First-principles data

m-hafnium(IV) oxide, complex of Cu in an interstitial position and a Si-on-Hf substitution, charge +2, spin 1/2, about C1 symmetry, nucleus: O with 1 Cu at 1.95 Å and 3 Hf at 2.13 to 2.27 Å, 1.95 Å from the atom with the most spin / PBEsol on HSE06 geometries / isotropic ¹⁷O hyperfine constant A_iso -31.0 MHz / ¹⁷O dipolar hyperfine coupling T (A∥ = a_iso + 2T) -17.0 MHz / ¹⁷O quadrupolar coupling constant CQ -3.66 MHz / net spin within the atom's Voronoi cell 0.102 electrons
alpha-aluminum(III) oxide, Be-on-Al substitution, charge +2, spin 3/2, about C3 symmetry, nucleus: O with 4 Al at 1.87 to 2.03 Å, 2.47 Å from the atom with the most spin, mean of 3 alike / DFT-HSE06 / isotropic ¹⁷O hyperfine constant A_iso -6.73 MHz / ¹⁷O dipolar hyperfine coupling T (A∥ = a_iso + 2T) -8.24 MHz / ¹⁷O quadrupolar coupling constant CQ -1.02 MHz / EFG asymmetry (Vxx − Vyy)/Vzz 0.88 / net spin within the atom's Voronoi cell 0.141 electrons / net s-electron spin within the atom's projector augmented-wave sphere 0.004 electrons